r²SCAN+rVV10 gives the reaction Et* → CH2=CH2* + H* (ligand's decomposition on a metal; following C2H6 → Et* + H) on clean (111) surface of Pt (lateral cell area of 1.07 nm²) (remark: its electronic state is in doubt) a Bader charge of reacting H (TS) of 0.10 e.
r²SCAN+rVV10 predicts that the reaction O-H* + Zr(NMe2)4 → O-Zr(NMe2)3* + HNMe2 (first ligand exchange) on hydroxylated bixbyite In2O3(111), with 3.4 bridging OH per nm² (1.78 nm² cell) has a Bader charge of reacting H (TS) of 0.58 e, a Bader charge of reacting Zr (TS) of 2.48 e and a Bader charge of reacting N (TS) of -1.23 e.